r2SCAN meta-GGA predicts that V8Co3Pd9 (#8) (remark: doubtful: it includes the strain energy of another functional's geometry) has an energy of mixing from V2Co3 and V2Pd3 in the Cmcm structure of -5.105 meV/atom.
PET-OMat-S (machine-learned potential) gives V4Co3Pd3 (#6) an energy of mixing from V2Co3 and V2Pd3 in the Cmcm structure of 63.25 meV/atom.